Calculated properties

Formula & Space group & Case & Functional & Remark & Result \\
\hline
Ag3F2S(010) surface & Immm & 9.8 Å film & DFT-PBEsol & - & electronic density of states near the Fermi level (within about 0.2 eV) 0.264 states/eV per atom \\
Al3AuSi2Y3 & P31m & neutral interstitial Si (Si_{i}), 27-atom cell & AM05 & - & electronic density of states near the Fermi level (within about 0.4 eV) 0.423 states/eV per atom \\
Cd2PbSTe2(11-20) surface & P3m1 & 11.7 Å film & hybrid DFT (HSE06) & - & surface formation energy 0.19 J m⁻² \\
BiIn2P(110) surface & I-42d & 6.7 Å film & hybrid DFT (HSE06) & - & calculated lowest direct band-gap energy E_dir 1.000 eV \\
Ba3KNb4O12 & P4/mmm & neutral Nb vacancy defect (VNb), 40-atom cell & DFT-PBEsol & - & electronic density of states near the Fermi level (within about 0.4 eV) 0.103 states/eV per atom \\
Ni3InSn2 & P6/mmm & Ga substituting for In, 1 in 6 & DFT-PBEsol & - & energy of substitution -0.06 eV \\
CsF6KSn & P3m1 & - & GW (G₀W₀@PBE) & - & calculated band gap 9.32 eV \\
Hf3S8Te2Zr2 & P-3m1 & Cl dopant on a S site (ClS) (site 1 of 4), 1 in 32 & DFT (LDA) & - & electronic density of states near the Fermi level (within about 0.4 eV) 0.254 states/eV per atom \\
NaSnGaF6 & P312 & neutral F vacancy, 27-atom cell & hybrid DFT (HSE06) & - & maximum atomic displacement in the host lattice 0.228 angstrom \\
AlGa3In2Sb6 & P-4m2 & - & PET-MAD-S 1.6 (machine-learned potential) & - & bulk modulus B_0 46 GPa \\
Fe2KSe3(110) surface & Cmcm & 6.9 Å film & DFT-PBEsol & - & electronic density of states near the Fermi level (within about 0.2 eV) 0.618 states/eV per atom; spin polarization P close to the Fermi level -43.19 %; max. atomic spin moment m_s 0.478 μB \\
LuN12W4Y3 & C2 & - & DFT-PBEsol & - & formation energy per atom -1.08 eV per atom \\
BiO3Sr & R3 & - & DFT-PBEsol & doubtful & harmonic mean of the directional hole effective masses 6.243 m₀ \\
PtSe6Sn2 & P-31m & 2D form, 1 layer & rVV10 & - & E_vac − E_CBM 4.87 eV \\
BeTe2Zn & I-42d & - & DFT-PBEsol & - & Debye temperature derived from elastic moduli 270.9 K \\
ScPd9Ag2 & P4/mmm & - & OFR2 & - & electronic density of states near the Fermi level (within about 0.4 eV) 0.840 states/eV per atom \\
Zn4SSe3 & Cm & neutral Se vacancy (site 3 of 3), 32-atom cell & GW (G₀W₀@r2SCAN) & - & calculated widest band gap in the vicinity of the Fermi level 2.970 eV; calculated highest occupied to lowest unoccupied eigenvalue gap 2.970 eV \\
CaCu2La2O6(101) surface & I4/mmm & 3.7 Å film & hybrid DFT (HSE06) & - & electron work function 4.97 eV \\
Ir2NbW & Pmmm & neutral W vacancy defect (VW), 32-atom cell & r2SCAN+SOC & - & electronic density of states near the Fermi level (within about 0.4 eV) 0.739 states/eV per atom \\
HfS2Se4Sn2 & C2/m & - & rVV10 & - & volume per atom 25.9 A^3/atom \\
GaIn2Zr3 & P4/mmm & - & PET-OMAD-S (machine-learned potential) & - & Hill-averaged shear modulus G_H 48.06 GPa; Young's modulus E in the Hill approximation 124.5 GPa; single-crystal elastic constant C11 163.4 GPa; single-crystal elastic constant C12 63.80 GPa; single-crystal elastic constant C13 77.29 GPa; single-crystal elastic constant C33 151.6 GPa \\
ZnTiN2 & I-42d & neutral Ti-on-Zn antisite, 40-atom cell, from the pure elements & DFT-PBEsol & - & formation energy -1.62 eV \\
Cu4MnSc5(110) surface & P4/mmm & 9.0 Å film & hybrid DFT (HSE06) & doubtful: it includes the strain energy of another functional's geometry & surface formation energy 1.21 J m⁻² \\
NdCuSi & P63/mmc & - & LDA (VWN) & - & magnetization M 1.06 μ_B/atom \\
Cl6GeK2 & I4/m & neutral interstitial H atom (H_{i}), 36-atom cell & DFT (LDA) & doubtful: the moment doesn't fit the electron count, so bands are partly filled on this k-mesh & net spin magnetic moment per cell 0.750 μB; max. atomic spin moment m_s 0.192 μB \\
scheelite-type LuO4V(101) surface & - & 9.0 Å film & AM05 & - & ionization potential 5.95 eV \\
YSc2Pd4In & R-3m & (10-10) surface, 6.7 Å film & hybrid DFT (HSE06) & - & electron work function 3.36 eV \\
F2K3NaO6P2 & P-3m1 & neutral F vacancy defect (VF), 42-atom cell & DFT (r2SCAN) & - & net spin magnetic moment per cell 1 μB; max. atomic spin moment m_s 0.104 μB \\
HfGa2-type Al2Ti & - & Hg dopant on an Al site (HgAl) (next to 6 Al and 6 Ti), 1 in 16 & DFT (r2SCAN) & - & energy of substitution 0.93 eV \\
FGaS & Pnnm & 2D form, 1 layer & r2SCAN+D3(BJ) & - & energy of cleavage 0.40 J m⁻² \\
Mo2S3Te & Pmc21 & sheet, 3 layers & r2SCAN+rVV10 & - & mean nearest-neighbour distance 2.452 angstrom; z_max − z_min of the atomic positions 16.70 angstrom; mean spacing of neighbouring layers 6.609 angstrom \\
PtRu(11-20) surface & R-3m & 8.1 Å film & PET-OMat-S (machine-learned potential) & - & surface formation energy 2.35 J m⁻² \\